DFT results

We ran HSE06 on Ti substituting for Ga in Ga2Te3 in I41md (1 in 12) (remark: doubtful) and found that its calculated widest gap in the density of states around E_F is 1.587 eV and its calculated gap between the highest occupied and lowest unoccupied levels is 1.587 eV. In the lab, undoped Ga2Te3 (sphalerite type, F-43m) shows a band gap of 1.1 eV.
We ran revM06 on the S_O defect in FrYO2 in P63/mmc (1-in-16 replacement) and found that its calculated widest gap in the density of states around E_F is 5.468 eV and its calculated gap between the highest occupied and lowest unoccupied levels is 5.468 eV.